Calculated properties

When Ga5NP2As2 (R3m) is calculated with DFT (PBEsol), the volume is 19.3 Å³ per atom.